Within LDA on r2SCAN+rVV10 geometries, a free-standing (101) film of 5 cation layers cut from tetragonal (P42/nmc) ZrO2 (indexed on a 3.6 × 3.6 × 5.2 Å cell, with 1 × (3 O replaced by 2 N) on each face per 45 Å² cell) (remark: not checked against measurements) is found to have a ΔE_bulk of the parent phase relative to the m-phase (P21/c) of 54.7 meV per cation.

Within r2SCAN-D4/SMD//B3LYP-D4, the conversion of H2O2 + Zr(OH)3(NHZr(OH)3) to Zr(OH)3(OOH) + Zr(OH)3(NH2) in water (undissociated solutes at 1 mol L⁻¹ in pure water, no explicit solvent molecules) (remark: checked against only a few measurements) is found to have a Gibbs free energy of reaction at 25 °C of -82.7 kJ/mol.

Within LAK on r2SCAN geometries, 4H-SiC (P63mc) with a substitutional N concentration of 3.0×10²¹/cm³ (6.25% of Si lattice sites) (charge-neutral periodic doping, quasicubic site bonded to 4 carbon atoms, cell fixed to the undoped r2SCAN lattice, dopant site symmetry m, no spin-orbit interaction) (remark: not checked against measurements; another form is close in energy, and other methods may prefer it) is found to have a supercell magnetic moment per dopant atom of 1 μ_B, a N local moment of 0.35 μ_B and a magnetic moment on the ligands of N of 0.21 μ_B.

the C interstitial at the Σ9 (221)[1-10] symmetric tilt GB of RuAl (CsCl structure) (boundary loaded with 1.25 solute atoms per nm²) was studied in LAK + Landauer transport (remark: the same calculation in r2SCAN missed its lab check on pure metals' clean boundaries; may not be converged), where its change in specific resistance relative to the clean grain boundary equals 0.233 fΩ m², its specific resistance equals 1.13 fΩ m², its average reflection probability R equals 60.9 % and its G/A (Landauer) equals 0.5376 ×10¹⁵ S/m².

The band of the antisymmetric Ge-H stretch of GeH3 bonded to Ge (mixed with the antisymmetric Ge-H stretch of GeH3 bonded to Si; 2 modes per cell) at the reacting site after the step Ge2H6(g) → GeH3* + GeH3* (at neighbouring atoms of two dimers in one row (bare Si and bare Ge)) on otherwise H-covered Si(001)-2×1 (2.4 nm² cell) was studied in PBEsol (remark: the product may have lower forms), where its ω_harm (intensity-weighted mean) equals 2079 cm^-1.

Within rev-vdW-DF2//r2SCAN+rVV10, C2H2 adsorbed on Si0.5Ge0.5(100)-(2×1), with one H on each dimer atom (coverage 0.82 per nm², reacted: 1 of its C on 1 Ge, 1 of its C on 1 Si, inserted into a surface bond, and in the surface 1 Ge-Si bond opened) (remark: not checked against measurements; one random arrangement of the alloy; other products may be lower) is found to have an E_ads for reactive adsorption from the gas phase (negative if exothermic) of -1.81 eV.

Within rev-vdW-DF2, Sb in place of one Si atom 1.9 Å below the Si-terminated PtSi(011) surface (axes b < a < c) (remark: this method missed its lab check on pure metals; run without spin, though it may be magnetic; metastable, as the impurity lies lower away from the site) is found to have a ΔE_sub (Sb from SbH3(g) − 3/2 H2(g), Si to Si(s)) of -0.14 eV and an E_seg (vs. equivalent site 5.1 Å deep, negative when this site is preferred) of -0.22 eV.

Within TASK, O vacancy with added N near the amorphous Al2O3/amorphous InGaZn4O7 interface (0.7 Å deep in a-Al2O3, measured from interface 1) (remark: one site in one model; the glass itself may hold the carrier; the same calculation in HSE06 missed its lab check) is found to have a thermodynamic charge-state transition energy (0/-1) measured from the valence band top of amorphous InGaZn4O7 of 1.32 eV.

Within r2SCAN, a Ga atom (bonded to 4 O; 3.57 Å from the defect) at an O vacancy holding one H (charge +1; as H on metal; the missing O was bonded to 3 In and 1 Zn; nearest metals Zn at 1.8 Å, In at 2.1 Å, In at 2.4 Å, In at 2.5 Å and Ga at 3.6 Å) in a-InGaZnO4 (remark: such values missed their lab check; a learned potential made the glass) is found to have a NQCC C_Q for Ga-71 of -12.5 MHz and an asymmetry η_Q of the quadrupole coupling tensor of 0.80.

the gas-phase reaction AlMe3(NH3) → AlMe3 + NH3 was studied in ωB97M(2)//PBE0-D3(BJ) (remark: this method missed its lab check), where its BDE at 298 K equals 96.3 kJ/mol.

The vacancy–Cd complex (v_N–Cd_Ga) in wurtzite GaN [P6_3mc] (total magnetization (μB): 0 for q = +2, 1 for q = +1) was studied in r2SCAN (remark: one charge is never the lowest (negative U); such barriers missed their lab check, and real ones can be far lower), where its classical thermal barrier for electron capture from the 1D configuration-coordinate model, starting charge state +2 equals 0.59 eV, its ΔE_b for e⁻ capture (Marcus), initial charge state +2 equals 0.80 eV, its classical hole capture barrier at charge +1 from the configuration coordinate diagram equals 0.16 eV and its Marcus hole-capture barrier, q = +1 equals 0.16 eV.

Within r2SCAN+SOC + Boltzmann transport with a constant mean free path, Nb3Te4 [P6_3/m] (DFT-r2SCAN optimised crystal structure) (remark: the same calculation in r2SCAN missed its lab check; without dispersion, so weakly bound layers or chains may lie too far apart; so anisotropic that a polycrystal's value can lie far from the mean; numerically unsure, as it hardly conducts in one direction) is found to have an apparent carrier conc. n_Hall at 295 K (from magnitude of avg. R_H) of 0.133 ×10²² cm⁻³.

Within CCSD(T)//ωB97X-D3(BJ), the dissociative attachment process e + ZrF3(OH) → F⁻ + ZrF2(OH) in the gas phase (remark: not checked against measurements) is found to have a 0 K thermochemical limit for the reaction of 3.40 eV.

Within r2SCAN with HSE06 band edges + a hydrogenic model with r2SCAN's band mass, interstitial Si (Si_i) in Ta3N5 [Cmcm] (μ_Si − μ_Si(elemental) = -1.62 eV) (remark: a lower state may be missing; not checked against measurements) is found to have a charge-state +1 formation energy (E_F at the VB maximum) of 2.09 eV and a charge-state 0 formation energy (E_F at the VB maximum) of 4.36 eV.

the aqueous cleavage of the Ge-O bond of Ge(OH)3-OSiH3 (a cluster model of SiGe's oxide) by NH2OH (by its O) (3 further explicit waters, etchant at 1 mol/L, associative path) was studied in r2SCAN-D4/SMD//B3LYP-D4 (remark: this method missed its lab check), where its G(reactant complex) − G(separated reactants) at 25 °C equals 10.5 kJ/mol, its ΔG_TS1 relative to the sum of the isolated reactants (Ge–O bond making, T = 25 °C) equals 30.0 kJ/mol, its ΔG of the adduct intermediate with respect to the separate reactants at 25 °C equals 1.8 kJ/mol, its ΔG(TS2, Ge–O cleavage + H transfer) vs. separated reactants at 25 °C equals 48.5 kJ/mol and its G_rel of the product complex (25 °C, reference: infinitely separated reactants) equals 16.5 kJ/mol.

Within r2SCAN+rVV10, one Kr atom in amorphous SiO2 structure of typical density obtained via bond-switching moves (remark: this method missed its lab check on average over such films; the glass is a bond-switching model) is found to have a median permeation barrier over 5 cells (highest point on the lowest-barrier path through the glass, relative to the free gas) of 1.49 eV, a ZPVE-corrected permeation energy barrier (top of the easiest percolation path through the glass, free gas taken as zero, median over 5 cells) of 1.51 eV, an energy barrier for diffusion along the easiest path through the glass (highest point minus lowest-energy site, median of 5 supercells) of 1.66 eV and a zero-point-corrected migration barrier (maximum along the most favorable pathway through the glass, referenced to the deepest site, median of 5 simulation cells) of 1.68 eV.

Within r2SCAN+rVV10, InCl3 on unpassivated NiAl(110) (molecularly adsorbed at 1.08 per nm²) is found to have a total Bader charge summed over the adsorbate atoms, net of nuclear charge of -0.94 e and an adsorbate-induced work function change of 0.85 eV.

Within r2SCAN+rVV10, the etch step (*N)3SiF + COF2(g) → (*N)2SiF2 + *N(COF) (COF2 breaking the Si-N back bond) on amorphous Si3N4 with 4.3 F and 4.3 NH per nm² (at the Si that starts bonded to F at 1.58, N at 1.73, N at 1.77 and N at 1.80 Å, whose 1.77 Å bond breaks, 1.16 nm² cell) (remark: one patch of a glass that a learned potential made; one site of one small amorphous model; the surface is metastable, as it has a lower form) is found to have a vacuum-referenced highest occupied eigenvalue of the slab prior to the step of -6.24 eV, a LUMO level of the slab before the etch step (E_vac = 0) of -2.20 eV, a change in the slab's outward dipole per simulation cell on going from the unreacted surface to the saddle point of -0.15 e Å and a Hirshfeld charge of the reacting N in the TS of -0.22 e.

Within scalar-relativistic r2SCAN, a single gas-phase pair of neutral Kr and Ta atoms (in the lowest electronic state located) is found to have a HOMO level at 2.4 Å separation of -2.90 eV, a HOMO level at 2.6 Å separation of -4.00 eV, a HOMO level at 2.8 Å separation of -4.13 eV, a HOMO level at 3 Å separation of -4.26 eV, a HOMO level at 3.25 Å separation of -4.40 eV and a HOMO level at 3.5 Å separation of -4.51 eV.

gaseous AlCl3(NMe3)⁻ (doublet, in loosely held pieces, anion of: trichloro(trimethylamine)aluminium) was studied in ωB97X-D3(BJ), where its ZPE equals 3.209 eV.

Within HSE06, a La substitutional on Dy (La_Dy) in bixbyite Dy2O3 (site 8a, first shell 6 × O at 2.28 Å on average, μ_i = μ_i(elemental)) (remark: a hybrid suits this metal reservoir poorly; the guest's 4f shell is frozen; not checked against measurements) is found to have a midgap formation energy of 0.59 eV, an equilibrium charge state for a mid-gap Fermi level of 0.00 e, a charge-state 0 formation energy (E_F at the VB maximum) of 0.59 eV and a charge-state -1 formation energy (E_F at the VB maximum) of 5.93 eV.

Within HSE06 on r2SCAN geometries, an O atom (bonded to 4 Ga at 1.84 to 2.30 Å) in a-Ga-Zn-O (cation ratio Ga:Zn = 5:1) (melt-quench model no. 2, without defects) (remark: such values missed their lab check; a learned potential made the glass) is found to have an oxygen-17 quadrupolar coupling C_Q of 2.82 MHz.

The O–As complex (O_i–As_Si) in 4H-SiC [P6_3mc] (4H polytype, charge -1, on the Si site with 4 C at 1.88 to 1.89 Å, atom: As with 4 C at 1.94 Å, part of the defect) was studied in r2SCAN, where its ground-state q_Bader(As) equals 1.29 e.

Within DD-RSH-CAM, an As substitutional on La (As_La) in hexagonal La2O3 (remark: a further charge may be stable) is found to have a maximum stable charge state of 2 e and a lower limit of the stable charge states of 0.00 e.